GGA-PBEsol run on orthorhombic Ti₃SiO₄ (Imm2) finished: a-axis lattice constant = 2.736 angstrom, b-axis length = 11.83 angstrom, lattice parameter c = 5.031 angstrom, ρ = 4.807 g cm⁻³, average nearest-neighbor distance = 2.073 angstrom
GGA-PBE run on trigonal HfZrSnO₆ (P3m1), pressure: 10 GPa finished: a-axis lattice constant = 3.533 angstrom, lattice parameter c = 8.916 angstrom, ρ = 8.347 g cm⁻³, average nearest-neighbor distance = 2.174 angstrom, smallest first-neighbour distance of oxygen = 2.167 angstrom, maximum first-shell O–neighbour separation r_max = 2.546 angstrom
GGA-PBEsol run on orthorhombic NaAuCl₂ (Amm2), pressure: 2 GPa (remark: doubtful) finished: a-axis lattice constant = 3.939 angstrom, lattice parameter c = 11.40 angstrom, maximum first-shell Na–neighbour separation r_max = 3.096 angstrom
r²SCAN run on trigonal Ge₂SiC₃ (P3m1) finished: a-axis lattice constant = 3.178 angstrom, lattice parameter c = 8.004 angstrom, ρ = 4.965 g cm⁻³, average nearest-neighbor distance = 1.816 angstrom